Simulation summary

crystal  system  method  remark  E(0/-1) − E_V, with E_V of amorphous Al₂O₃ [eV]
H interstitial near the amorphous Al₂O₃/amorphous SiO₂ interface  2.6 Å into the amorphous Al2O3 from interface 1, bonded to 1 O at charge +1, bonded to 2 Al at charge -1  DFT (r2SCAN)  one site in one model; a metastable level in HSE06; includes a wider rearrangement of the stack; the H stays a proton, with its electrons on the stack's own atoms; its depth differs with its charge; the same calculation in HSE06 missed its lab check  1.36